crystal, space group, case, method, remark, result
alpha-aluminum(III) oxide, No. 167, "Y–C defect pair (Y_Al–C_O), charge -1, spin 1/2, about C1 symmetry, nucleus: Y with 5 O at 2.07 to 2.29 Å and 1 C at 2.20 Å, part of the defect, 2.2 Å from the atom with the most spin", r²SCAN on HSE06 geometries, -, spin-up minus spin-down electron count in the atom's Voronoi cell 0.070 electrons
hexagonal lanthanum sesquioxide, No. 164, "H–N defect pair (H_i–N_O), charge -1, spin 1/2, on the O site with 6 La at a mean 2.73 Å, about C3v symmetry, nucleus: La with 6 O at 2.36 to 2.78 Å, 1 H at 2.38 Å and 1 N at 2.83 Å, 2.38 Å from the atom with the most spin, mean of 3 alike", PBEsol on HSE06 geometries, this charge is never the stable one, spin-up minus spin-down electron count in the atom's Voronoi cell 0.061 electrons
wurtzite ZnO, P63mc, "Ag on Zn's site next to Li on Zn's site, charge 0, spin 1, about Cs symmetry, nucleus: Ag with 4 O at 2.10 to 2.12 Å, part of the defect and with the most spin", PBEsol on HSE06 geometries, -, spin-up minus spin-down electron count in the atom's Voronoi cell 0.504 electrons
4H-carborundum, -, "pair made of a vacant C site and a vanadium substitutional on Si, 4H polytype, charge +1, spin 1, on the hexagonal site of C and the hexagonal site of Si, about C3v symmetry, nucleus: Si with 4 C at 1.86 to 1.90 Å, 3.09 Å from the atom with the most spin, mean of 6 alike", PBEsol on HSE06 geometries, -, spin-up minus spin-down electron count in the atom's Voronoi cell 0.009 electrons
HfSiO4, I41/amd, "Y on Hf's site next to interstitial H, charge +1, spin 1/2, about C1 symmetry, nucleus: Y with 8 O at 2.14 to 2.63 Å and 1 H at 2.62 Å, part of the defect, 2.63 Å from the atom with the most spin", DD-PBE0 on HSE06 geometries, -, spin-up minus spin-down electron count in the atom's Voronoi cell 0.001 electrons
m-hafnium(IV) oxide, -, "Sr substitutional on Hf (Sr_Hf), charge -1, spin 1/2, about C1 symmetry, nucleus: Hf with 7 O at 2.04 to 2.21 Å, 3.09 Å from the atom with the most spin", PBEsol on HSE06 geometries, this charge is never the stable one, spin-up minus spin-down electron count in the atom's Voronoi cell -0.003 electrons
germanium (Ge), -, "S–Bi defect pair (S_Ge–Bi_Ge), at the measured lattice, charge 0, spin 1/2, about Cs symmetry, nucleus: Ge with 4 Ge at 2.45 Å, 6.22 Å from the atom with the most spin", PBEsol on HSE06 geometries, this charge is never the stable one; sensitive to the k-mesh, spin-up minus spin-down electron count in the atom's Voronoi cell 0.008 electrons
aluminium nitride (AlN), -, "Au substitutional on Al (Au_Al), charge +2, spin 1, about C3v symmetry, nucleus: Au with 4 N at 2.07 to 2.10 Å, part of the defect, 2.09 Å from the atom with the most spin", r²SCAN on HSE06 geometries, -, spin-up minus spin-down electron count in the atom's Voronoi cell 0.439 electrons
monoclinic zirconium(IV) oxide, -, "Nb–C defect pair (Nb_Zr–C_O), charge 0, spin 1/2, on the O site with 4 Zr at a mean 2.21 Å, about C1 symmetry, nucleus: Zr with 6 O at 2.04 to 2.29 Å and 1 C at 2.38 Å, 2.38 Å from the atom with the most spin", r²SCAN on HSE06 geometries, this charge is never the stable one, spin-up minus spin-down electron count in the atom's Voronoi cell 0.071 electrons
cubic Y2O3, Ia-3, "Cl on O's site, charge 0, spin 1/2, about C1 symmetry, nucleus: Y with 5 O at 2.18 to 2.44 Å and 1 Cl at 2.64 Å, with the most spin", r²SCAN on HSE06 geometries, -, spin-up minus spin-down electron count in the atom's Voronoi cell 0.265 electrons
zinc-blende GaP, F-43m, "Si on Ga's site next to a vacancy of P, charge +1, spin 1/2, about Cs symmetry, nucleus: Ga with 4 P at 2.35 to 2.39 Å, 3.91 Å from the atom with the most spin, mean of 2 alike", HSE06, this charge is never the stable one, spin-up minus spin-down electron count in the atom's Voronoi cell 0.023 electrons; s-projected spin magnetization within the atom's PAW sphere 0.005 electrons; atomic p spin population ρ_p (PAW sphere) 0.016 electrons; d-orbital spin population in the atom's PAW sphere 0.003 electrons
β-gallium sesquioxide, -, "N–Fe defect pair (N_O–Fe_Ga), charge +1, spin 5/2, on the Ga site with 6 O at a mean 2.00 Å and the O site with 3 Ga at a mean 1.87 Å, about Cs symmetry, nucleus: Fe with 5 O at 1.94 to 2.13 Å and 1 N at 2.09 Å, part of the defect and with the most spin", r²SCAN on HSE06 geometries, -, spin-up minus spin-down electron count in the atom's Voronoi cell 4.158 electrons
elemental silicon (Si), -, "Co–In defect pair (Co_i–In_Si), charge 0, spin 1, about C3v symmetry, nucleus: In with 4 Si at 2.47 to 2.59 Å and 1 Co at 2.57 Å, part of the defect, 2.57 Å from the atom with the most spin", HSE06, -, spin-up minus spin-down electron count in the atom's Voronoi cell 0.044 electrons; s-projected spin magnetization within the atom's PAW sphere 0.001 electrons; atomic p spin population ρ_p (PAW sphere) 0.049 electrons; d-orbital spin population in the atom's PAW sphere -0.005 electrons
magnesium monoxide (MgO), -, "Ti–Li defect pair (Ti_Mg–Li_Mg), charge 0, spin 1/2, about Cs symmetry, nucleus: Ti with 6 O at 1.97 to 2.13 Å, part of the defect and with the most spin", r²SCAN on HSE06 geometries, -, spin-up minus spin-down electron count in the atom's Voronoi cell 0.882 electrons
rutile TiO2, P42/mnm, "Ir on Ti's site, charge +1, spin 1, about D2h symmetry, nucleus: Ti with 6 O at 1.88 to 2.05 Å, 3.61 Å from the atom with the most spin, mean of 4 alike", PBEsol on HSE06 geometries, -, spin-up minus spin-down electron count in the atom's Voronoi cell 0.013 electrons
rutile SnO2, P42/mnm, "In on Sn's site next to Nb on Sn's site, charge +1, spin 1/2, about Cs symmetry, nucleus: Nb with 6 O at 1.90 to 2.05 Å, part of the defect, 5.02 Å from the atom with the most spin", r²SCAN on HSE06 geometries, -, spin-up minus spin-down electron count in the atom's Voronoi cell -0.001 electrons